Calculated properties

When Pt2Co3Fe (P2/m) is calculated with optB86b-vdW, the density of electronic states g(E) within roughly 0.2 eV on either side of the Fermi level is 1.123 states/eV per atom, the spin polarization P close to the Fermi level is -55.28 % and the largest local spin magnetic moment μ_spin is 2.698 Bohr magnetons. We ran SevenNet-0 (machine-learned potential) on Ni6VTa (Cmmm) (remark: without LO-TO splitting) and found that its highest Γ-point phonon frequency is 265 1/cm. When AlIn2ScN4 (Amm2) is calculated with r2SCAN, the electron effective mass is 0.21 m0. We ran PET-OMat-S+D3(BJ) (machine-learned potential) on Sr2HgO3 (R-3m) and found that its lowest optical-branch frequency at the BZ center (negative for an imaginary mode) is 43.39 1/cm. When GaSnAgF6 (P312) (under biaxial strain of -1% in the (11-20) plane) is calculated with HSE06, the calculated direct band gap is 4.570 eV. When Cd3HgTe4 (R3m) is calculated with r2SCAN, the formation energy is -0.47 eV atom⁻¹. When CaSrO2 (R-3m) is calculated with LDA (remark: doubtful: it includes the strain energy of another functional's geometry), the formation energy is -3.18 eV atom⁻¹. We ran BEEF-vdW on HfZrIr2As2 (P-4m2) (remark: without LO-TO splitting) and found that its highest Γ-point phonon frequency is 229 1/cm. When EuOH (R-3m) (-4.5% biaxial strain parallel to (0001), zero out-of-plane strain) is calculated with PET-OMat-S (machine-learned potential) (remark: without LO-TO splitting), the highest Γ-point phonon frequency is 972 1/cm. We ran r2SCAN on AlHf4PC2 (P-6m2) and found that its formation energy is -1.01 eV atom⁻¹. We ran PBEsol on AgCuCdSnSe2S2 (P1) and found that its bulk modulus B is 62 GPa. We ran PBEsol on Sn5GeSi3C3 (Cm) (remark: doubtful: it relaxed to a cell whose proportions differ from the given one's by over 8%) and found that its calculated Vickers hardness (empirical relation) is 6.872 GPa, its speed of sound (longitudinal, polycrystalline) is 5.190 km s⁻¹, its shear sound speed (polycrystalline) is 2.915 km s⁻¹ and its Debye temperature from elastic constants is 353.9 K. We ran MACE-MPA-0 (machine-learned potential) on YNi3Ag2 (P6/mmm) and found that its formation energy is -0.09 eV atom⁻¹. When IrFeRbAs2 (I-4m2) is calculated with LDA (remark: doubtful), the RbIr2As2–RbFe2As2 mixing energy (I4/mmm endmembers as reference) is 6.743 meV/atom. When HfSnS4 (P2/m) is calculated with r²SCAN+D3(BJ)-ATM, the V/N is 23.1 Å³ per atom. We ran HSEsol on AuK2Cl4 (P4/mmm) (remark: doubtful: a missing or small moment may come from starting with too little spin, or none) and found that its density of electronic states g(E) within roughly 0.4 eV on either side of the Fermi level is 0.308 states/eV per atom.